When a Si vacancy (charge -2; 3.4 Å into the Si from the interface; nearest its centre are Si at 1.2 Å, Si at 2.1 Å and Si at 2.1 Å) in a stack of Si₀.₅Ge₀.₅ biaxially strained to match the underlying Si(001) substrate is calculated with PBEsol on HSE06 geometries (remark: atoms' shifts narrowly missed their lab check; one small model of the interface), the initial-state contribution to the defect-induced Si 2p binding-energy shift of an atom 3.7 Å from the defect's center is -0.30 eV, the initial-state ΔBE(Si 2p) due to the defect (avg. of 3 atoms, 3.8 Å from defect center) is -0.53 eV, the initial-state ΔBE(Si 2p) due to the defect (avg. of 3 atoms, 3.9 Å from defect center) is -0.54 eV and the initial-state contribution to the defect-induced Si 2p binding-energy shift of an atom 4.4 Å from the defect's center is -0.37 eV.

We ran PBEsol on HSE06 geometries on an N vacancy (charge 0; spin moment 1 μB; 3.4 Å into the amorphous Si3N4 from the interface at the Ga face (0001) of GaN; nearest its centre are Si at 1.5 Å, Si at 1.7 Å and Si at 1.8 Å) in a stack of Si₃N₄ on polar-face GaN (remark: atoms' shifts narrowly missed their lab check; one small model of the interface) and found that its initial-state contribution to the defect-induced Si 2p binding-energy shift of an atom 1.5 Å from the defect's center is 0.46 eV, its initial-state contribution to the defect-induced Si 2p binding-energy shift of an atom 1.7 Å from the defect's center is -0.09 eV, its initial-state contribution to the defect-induced Si 2p binding-energy shift of an atom 1.8 Å from the defect's center is -0.09 eV, its initial-state contribution to the defect-induced N 1s binding-energy shift of an atom 2.6 Å from the defect's center is 0.36 eV, its initial-state contribution to the defect-induced N 1s binding-energy shift of an atom 2.7 Å from the defect's center is 0.09 eV and its mean initial-state N 1s core-level shift (CLS) in binding energy due to the defect for 3 atoms at 2.8 Å from its centre (lower in value of 2 inequivalent sets there) is 0.08 eV.